Calculated properties

crystal; space group; functional; result
CsPt3RbS4; #63; r2SCAN; "theoretical density 6.482 g cm⁻³; avg. NN distance rNN 2.648 Å; lattice constant a 10.95 Å; lattice constant b 13.54 Å; c-axis lattice parameter 6.440 Å"
calcite-type scandium borate; -; MACE-MPA-0 (machine-learned potential); "second-order elastic constant C44 64.80 GPa; Poisson's ratio from the Hill-averaged bulk and shear moduli 0.285; vL (polycrystal) 8.672 km/s; polycrystalline shear wave velocity 4.758 km/s; elastic-constant Debye temperature TD 725.5 K"